First-principles data

Q: What does PBEsol+D3(BJ)-ATM give for Al3BN3P [P3m1] (on the lattice of Ga3BN3P) (remark: without LO-TO splitting)?
A: The ω_max(Γ) is 870 cm^-1.

Q: What does GFN1-xTB (tight binding) give for In5P2As3 [Cm, no. 8] (external pressure of 3 GPa) (remark: without LO-TO splitting)?
A: The ω_max(Γ) is 363 cm^-1.

Q: What does r²SCAN give for In3AlNP3 [Cm, no. 8] (under +3.6% shear between [001] and [010]) (remark: without LO-TO splitting)?
A: The ω_max(Γ) is 494 cm^-1.

Task: estimate the r²SCAN result for KVCl6 [F-43m, no. 216] (remark: without LO-TO splitting).
Answer: ω_max(Γ) 351 cm^-1

Q: What does r²SCAN give for Sr4Sb2O [I4mm, no. 107] (remark: without LO-TO splitting)?
A: The ω_max(Γ) is 296 cm^-1.

Task: estimate the GGA-PBEsol result for cubic Laves phase TaCr2 (-1% [111] uniaxial strain) (remark: without LO-TO splitting).
Answer: ω_max(Γ) 424 cm^-1

Task: estimate the SevenNet-0 (machine-learned potential) result for Ru3Zn [Pmmm, no. 47] (remark: without LO-TO splitting).
Answer: ω_max(Γ) 257 cm^-1

Task: estimate the HSE result for AlB3AsSb3 [Pmm2] (remark: without LO-TO splitting).
Answer: ω_max(Γ) 623 cm^-1

Q: What does rVV10 give for TiMoSe4 [P-6m2] (remark: without LO-TO splitting)?
A: The ω_max(Γ) is 312 cm^-1.

Q: What does PET-OMat-S (machine-learned potential) give for Na2GeN2 [I4/mmm, no. 139] (remark: without LO-TO splitting)?
A: The ω_max(Γ) is 935 cm^-1.

Task: estimate the DFT-LDA result for RuAl2 [Fddd, no. 70] (-0.75% [010] uniaxial strain) (remark: without LO-TO splitting).
Answer: ω_max(Γ) 474 cm^-1

Task: estimate the r²SCAN result for InGaOSe2 [Cc, no. 9] (remark: doubtful: it relaxed to a cell whose proportions differ from the given one's by over 8%; without LO-TO splitting).
Answer: ω_max(Γ) 733 cm^-1

Q: What does PET-MAD-S 1.6+D3(BJ) (machine-learned potential) give for HfTi3Si2C6 [P3m1] (remark: without LO-TO splitting)?
A: The ω_max(Γ) is 833 cm^-1.

Q: What does r²SCAN give for ramsdellite TiO2 [Pnma] (at 10 GPa) (remark: without LO-TO splitting)?
A: The ω_max(Γ) is 922 cm^-1.
When TiO2 (rutile, P42/mnm) at ambient pressure is measured, the highest zone-centre phonon is 826 cm⁻¹ (B2g, highest Raman-active mode).

Task: estimate the PET-OMat-S (machine-learned potential) result for Au2ZnSiTe4 [I-4, no. 82] (keeping the Ag2ZnSiTe4 lattice) (remark: without LO-TO splitting).
Answer: ω_max(Γ) 296 cm^-1

Q: What does SG4 give for FrCdCl3 [Pm-3m, no. 221] (under +1.5% shear between [110] and [001]) (remark: without LO-TO splitting)?
A: The ω_max(Γ) is 222 cm^-1.

Task: estimate the HSE result for MgCd2Hg2Se5 [I-4m2, no. 119] (-3.6% [110] uniaxial strain) (remark: without LO-TO splitting).
Answer: ω_max(Γ) 301 cm^-1

Task: estimate the PET-OMAD-S (machine-learned potential) result for Cd2Pb2SeTe3 [R3m, no. 160] (keeping the Cd2Hg2SeTe3 lattice) (remark: without LO-TO splitting).
Answer: ω_max(Γ) 201 cm^-1

Task: estimate the PET-OMat-S (machine-learned potential) result for Ba2AuAs [Fm-3m, no. 225] (remark: without LO-TO splitting).
Answer: ω_max(Γ) 93 cm^-1

Q: What does MACE-MPA-0 (machine-learned potential) give for HgZn3O4 [P-4m2, no. 115] (remark: without LO-TO splitting)?
A: The ω_max(Γ) is 493 cm^-1.

Q: What does GGA-PBEsol give for CsMgZn3As3 [Pmm2, no. 25] (remark: without LO-TO splitting)?
A: The ω_max(Γ) is 308 cm^-1.

Q: What does r²SCAN give for Ir2Co5NiGe4 [Fmm2, no. 42] (remark: doubtful; without LO-TO splitting)?
A: The ω_max(Γ) is 334 cm^-1.

Task: estimate the MACE-MPA-0+D3(BJ) (machine-learned potential) result for PtSn2S5Se [P3m1, no. 156] (remark: without LO-TO splitting).
Answer: ω_max(Γ) 347 cm^-1

Q: What does r²SCAN give for InAl3N4 [P3m1] (remark: without LO-TO splitting)?
A: The ω_max(Γ) is 836 cm^-1.